First-principles data

## Mg4TiN4 (P-1)
r2SCAN meta-GGA results
crystallographic density D_x: 3.13 g/cm^3
decomposition energy (negative if stable): 34 meV per atom
cohesion energy: 4.58 eV/atom

## Ti4ZnGa3 (Fmmm)
r2SCAN meta-GGA results
crystallographic density D_x: 6.30 g/cm^3
decomposition energy (negative if stable): 12 meV per atom
cohesion energy: 4.06 eV/atom
Fermi-level density of states: 0.67 per eV per atom

## MgCoSi₂ (#63)
r2SCAN meta-GGA results
crystallographic density D_x: 4.26 g/cm^3
decomposition energy (negative if stable): 55 meV per atom
cohesion energy: 4.23 eV/atom
Fermi-level density of states: 0.33 per eV per atom

## Na₂Cd₃Cl₈ (#166)
r2SCAN meta-GGA results
crystallographic density D_x: 3.28 g/cm^3
decomposition energy (negative if stable): 2 meV per atom
cohesion energy: 2.81 eV/atom

## MoFeP (#62)
DFT (PBEsol) results
crystallographic density D_x: 8.59 g/cm^3
decomposition energy (negative if stable): -164 meV per atom
Fermi-level density of states: 0.88 per eV per atom

## LaAu₄In₂ (#139)
r2SCAN meta-GGA results
crystallographic density D_x: 12.96 g/cm^3
decomposition energy (negative if stable): 18 meV per atom
cohesion energy: 3.77 eV/atom
Fermi-level density of states: 0.29 per eV per atom

## chromatite (calcium chromate)
r2SCAN+rVV10 results
crystallographic density D_x: 3.22 g/cm^3
decomposition energy (negative if stable): -167 meV per atom
cohesion energy: 5.46 eV/atom
experiment: density 3.22 g/cm³ (293 K)

## Sc₂Ge₂O₇ (scandium pyrogermanate) (#14)
r2SCAN meta-GGA results
crystallographic density D_x: 4.24 g/cm^3
decomposition energy (negative if stable): 26 meV per atom
cohesion energy: 5.96 eV/atom

## Cu₃ScSe₃ (#148)
r2SCAN meta-GGA results
crystallographic density D_x: 6.07 g/cm^3
decomposition energy (negative if stable): 24 meV per atom
cohesion energy: 4.11 eV/atom
experiment: Cu3ScSe3 (trigonal, Cu2Gd2/3Se2 type): density 6.34 g/cm³ (X-ray)

## α-cesium fluorosulfite
r2SCAN+rVV10 results
crystallographic density D_x: 3.56 g/cm^3
decomposition energy (negative if stable): 55 meV per atom
cohesion energy: 4.05 eV/atom

## InTi₃N₂ (#194)
r2SCAN meta-GGA results
crystallographic density D_x: 6.25 g/cm^3
decomposition energy (negative if stable): 19 meV per atom
cohesion energy: 5.78 eV/atom
Fermi-level density of states: 0.54 per eV per atom

## ScNiP (#62)
r2SCAN meta-GGA results
crystallographic density D_x: 5.39 g/cm^3
decomposition energy (negative if stable): -68 meV per atom
cohesion energy: 5.30 eV/atom
Fermi-level density of states: 0.05 per eV per atom

## Sc₂TaPd₉ (#123)
r2SCAN meta-GGA results
crystallographic density D_x: 10.97 g/cm^3
decomposition energy (negative if stable): -10 meV per atom
cohesion energy: 5.18 eV/atom
Fermi-level density of states: 0.15 per eV per atom

## Fe₄Pt (#87)
r2SCAN meta-GGA results
crystallographic density D_x: 11.02 g/cm^3
decomposition energy (negative if stable): 5 meV per atom
cohesion energy: 5.03 eV/atom
Fermi-level density of states: 0.53 per eV per atom

## Sc₂TeO₆ (scandium tellurate) (#150)
r2SCAN meta-GGA results
crystallographic density D_x: 4.88 g/cm^3
decomposition energy (negative if stable): -77 meV per atom
cohesion energy: 5.74 eV/atom

## zinc-blende GaBi (F-43m)
r2SCAN+rVV10 results
crystallographic density D_x: 7.34 g/cm^3
decomposition energy (negative if stable): 5 meV per atom
cohesion energy: 2.78 eV/atom
Fermi-level density of states: 0.05 per eV per atom

## GeF4 (I-43m)
r2SCAN+rVV10 results
crystallographic density D_x: 3.38 g/cm^3
decomposition energy (negative if stable): 36 meV per atom
cohesion energy: 4.03 eV/atom
experiment: density 3.148 g/cm³ (solid)

## TaV2C (Cmcm)
r2SCAN meta-GGA results
crystallographic density D_x: 10.39 g/cm^3
decomposition energy (negative if stable): 51 meV per atom
cohesion energy: 6.64 eV/atom
Fermi-level density of states: 0.36 per eV per atom

## Zr₂Ni₂Si₃ (#63)
r2SCAN meta-GGA results
crystallographic density D_x: 6.22 g/cm^3
decomposition energy (negative if stable): 48 meV per atom
cohesion energy: 5.79 eV/atom
Fermi-level density of states: 0.36 per eV per atom

## SrAl₄O₇ (strontium dialuminate) (#15)
r2SCAN meta-GGA results
crystallographic density D_x: 3.25 g/cm^3
decomposition energy (negative if stable): 13 meV per atom
cohesion energy: 6.32 eV/atom
experiment: SrAl4O7 (β, orthorhombic, Cmme): density 4.84 g/cm³ (single crystal, X-ray density, phase prepared at high pressure)

## Ti₃N (#167)
r2SCAN meta-GGA results
crystallographic density D_x: 4.75 g/cm^3
decomposition energy (negative if stable): 27 meV per atom
cohesion energy: 5.78 eV/atom
Fermi-level density of states: 0.75 per eV per atom

## Sr2LaAu6 (P6/mmm)
r2SCAN meta-GGA results
crystallographic density D_x: 11.05 g/cm^3
decomposition energy (negative if stable): 14 meV per atom
cohesion energy: 3.93 eV/atom
Fermi-level density of states: 0.47 per eV per atom

## ScCrC₂ (#194)
r2SCAN+rVV10 results
crystallographic density D_x: 4.86 g/cm^3
decomposition energy (negative if stable): -8 meV per atom
cohesion energy: 6.26 eV/atom
Fermi-level density of states: 0.36 per eV per atom

## MgHgSe₂ (#122)
r2SCAN meta-GGA results
crystallographic density D_x: 5.71 g/cm^3
decomposition energy (negative if stable): 17 meV per atom
cohesion energy: 2.66 eV/atom

## La₂NiGaSi₂ (#44)
r2SCAN meta-GGA results
crystallographic density D_x: 5.94 g/cm^3
decomposition energy (negative if stable): 43 meV per atom
cohesion energy: 4.91 eV/atom
Fermi-level density of states: 0.49 per eV per atom

## MgZn₃Se₄ (#121)
r2SCAN meta-GGA results
crystallographic density D_x: 4.72 g/cm^3
decomposition energy (negative if stable): 11 meV per atom
cohesion energy: 3.02 eV/atom

## Sc₃SbTe₂ (#71)
r2SCAN+rVV10 results
crystallographic density D_x: 5.62 g/cm^3
decomposition energy (negative if stable): 42 meV per atom
cohesion energy: 4.68 eV/atom
Fermi-level density of states: 0.62 per eV per atom

## Ag₂InGaS₄ (#82)
r2SCAN meta-GGA results
crystallographic density D_x: 4.76 g/cm^3
decomposition energy (negative if stable): 0 meV per atom
cohesion energy: 3.45 eV/atom

## rock-salt scandium bismuthide
r2SCAN+rVV10 results
crystallographic density D_x: 7.88 g/cm^3
decomposition energy (negative if stable): 6 meV per atom
cohesion energy: 4.24 eV/atom
Fermi-level density of states: 0.16 per eV per atom

## Mn3FeSi4 (R3)
r2SCAN meta-GGA results
crystallographic density D_x: 5.96 g/cm^3
decomposition energy (negative if stable): 21 meV per atom
cohesion energy: 4.44 eV/atom
Fermi-level density of states: 0.29 per eV per atom

## Mg₂Ir₅GaB₂ (#127)
r2SCAN meta-GGA results
crystallographic density D_x: 14.15 g/cm^3
decomposition energy (negative if stable): -88 meV per atom
cohesion energy: 6.01 eV/atom
Fermi-level density of states: 0.22 per eV per atom

## ε-dititanium nitride (#136)
r2SCAN meta-GGA results
crystallographic density D_x: 4.95 g/cm^3
decomposition energy (negative if stable): -53 meV per atom
cohesion energy: 6.17 eV/atom
Fermi-level density of states: 0.45 per eV per atom
experiment: density 4.91 g/cm³ (X-ray density)